First-principles data

When InK3Cl6 (space group P21/c, #14) is calculated with r2SCAN+rVV10 shifted to the HSE06 gap, the direct-transition absorption onset at α = 1 × 10⁴ cm⁻¹ is 5.31 eV, the calculated absorption edge offset above Eg is 0.29 eV, the direct-transition absorption onset at α = 10 × 10⁴ cm⁻¹ is 5.69 eV, the direct-transition absorption coefficient α(589 nm) is 0.00 per μm and the limiting efficiency of a 0.5-micrometre-thick solar cell based on the direct absorption spectrum is 0.0 %.
We ran r2SCAN+U+rVV10 shifted to the HSE06 gap on BaPb2MnCl8 (space group P2/m) and found that its direct-transition absorption onset at α = 1 × 10⁴ cm⁻¹ is 4.65 eV, its calculated absorption edge offset above Eg is 0.40 eV, its direct-transition absorption onset at α = 10 × 10⁴ cm⁻¹ is 5.05 eV, its direct-transition absorption coefficient α(589 nm) is 0.00 per μm and its limiting efficiency of a 0.5-micrometre-thick solar cell based on the direct absorption spectrum is 0.0 %.
We ran r2SCAN+U shifted to the HSE06 gap on Ce2SiO4Se (space group Pbcm, #57) and found that its direct-transition absorption onset at α = 1 × 10⁴ cm⁻¹ is 3.64 eV, its calculated absorption edge offset above Eg is 0.19 eV, its direct-transition absorption onset at α = 10 × 10⁴ cm⁻¹ is 4.84 eV, its direct-transition absorption coefficient α(589 nm) is 0.00 per μm and its limiting efficiency of a 0.5-micrometre-thick solar cell based on the direct absorption spectrum is 0.8 %.
When HgPbLi2F8 (space group C2/m, #12) is calculated with r2SCAN shifted to the HSE06 gap, the direct-transition absorption onset at α = 1 × 10⁴ cm⁻¹ is 4.26 eV, the calculated absorption edge offset above Eg is 0.65 eV, the direct-transition absorption onset at α = 10 × 10⁴ cm⁻¹ is 4.54 eV, the direct-transition absorption coefficient α(589 nm) is 0.00 per μm and the limiting efficiency of a 0.5-micrometre-thick solar cell based on the direct absorption spectrum is 0.0 %.
When TaTlSBr4 (space group C2, #5) is calculated with r2SCAN+rVV10 shifted to the HSE06 gap, the direct-transition absorption onset at α = 1 × 10⁴ cm⁻¹ is 2.99 eV, the calculated absorption edge offset above Eg is 0.16 eV, the direct-transition absorption onset at α = 10 × 10⁴ cm⁻¹ is 3.56 eV, the direct-transition absorption coefficient α(589 nm) is 0.00 per μm and the limiting efficiency of a 0.5-micrometre-thick solar cell based on the direct absorption spectrum is 4.2 %.
When C12H24Ca2CoN6O24 (space group P-1, #2) is calculated with r2SCAN+U+rVV10 shifted to the HSE06 gap, the direct-transition absorption onset at α = 1 × 10⁴ cm⁻¹ is 3.93 eV, the calculated absorption edge offset above Eg is 0.33 eV, the direct-transition absorption onset at α = 10 × 10⁴ cm⁻¹ is 3.98 eV, the direct-transition absorption coefficient α(589 nm) is 0.00 per μm and the limiting efficiency of a 0.5-micrometre-thick solar cell based on the direct absorption spectrum is 0.2 %.
When (NH4)4P4S8·2H2O (space group Pbam) is calculated with r2SCAN+rVV10 shifted to the HSE06 gap, the direct-transition absorption onset at α = 1 × 10⁴ cm⁻¹ is 3.73 eV, the calculated absorption edge offset above Eg is 0.16 eV, the direct-transition absorption onset at α = 10 × 10⁴ cm⁻¹ is 4.02 eV, the direct-transition absorption coefficient α(589 nm) is 0.00 per μm and the limiting efficiency of a 0.5-micrometre-thick solar cell based on the direct absorption spectrum is 0.5 %.
When Li2Tl2NiF6 (space group R-3m) is calculated with r2SCAN+U shifted to the HSE06 gap, the direct-transition absorption onset at α = 1 × 10⁴ cm⁻¹ is 5.44 eV, the calculated absorption edge offset above Eg is 0.20 eV, the direct-transition absorption onset at α = 10 × 10⁴ cm⁻¹ is 5.54 eV, the direct-transition absorption coefficient α(589 nm) is 0.00 per μm and the limiting efficiency of a 0.5-micrometre-thick solar cell based on the direct absorption spectrum is 0.0 %.
We ran r2SCAN+rVV10 shifted to the HSE06 gap on NpHBr2 (space group P63/mmc, #194) and found that its direct-transition absorption onset at α = 1 × 10⁴ cm⁻¹ is 3.31 eV, its calculated absorption edge offset above Eg is 0.04 eV, its direct-transition absorption onset at α = 10 × 10⁴ cm⁻¹ is 4.20 eV, its direct-transition absorption coefficient α(589 nm) is 0.00 per μm and its limiting efficiency of a 0.5-micrometre-thick solar cell based on the direct absorption spectrum is 2.0 %.
When Mo4GaLi2Rb3O16 (space group I-42d, #122) is calculated with r2SCAN shifted to the HSE06 gap, the direct-transition absorption onset at α = 1 × 10⁴ cm⁻¹ is 5.70 eV, the calculated absorption edge offset above Eg is 0.06 eV, the direct-transition absorption onset at α = 10 × 10⁴ cm⁻¹ is 5.93 eV, the direct-transition absorption coefficient α(589 nm) is 0.00 per μm and the limiting efficiency of a 0.5-micrometre-thick solar cell based on the direct absorption spectrum is 0.0 %.
When V2MgCuO7 (space group P2/c, #13) is calculated with r2SCAN shifted to the HSE06 gap, the direct-transition absorption onset at α = 1 × 10⁴ cm⁻¹ is 3.52 eV, the calculated absorption edge offset above Eg is 0.03 eV, the direct-transition absorption onset at α = 10 × 10⁴ cm⁻¹ is 3.74 eV, the direct-transition absorption coefficient α(589 nm) is 0.00 per μm and the limiting efficiency of a 0.5-micrometre-thick solar cell based on the direct absorption spectrum is 1.2 %.
When MgAg2P2S6 (space group C2/c, #15) is calculated with r2SCAN shifted to the HSE06 gap, the direct-transition absorption onset at α = 1 × 10⁴ cm⁻¹ is 3.91 eV, the calculated absorption edge offset above Eg is 0.37 eV, the direct-transition absorption onset at α = 10 × 10⁴ cm⁻¹ is 4.13 eV, the direct-transition absorption coefficient α(589 nm) is 0.00 per μm and the limiting efficiency of a 0.5-micrometre-thick solar cell based on the direct absorption spectrum is 0.2 %.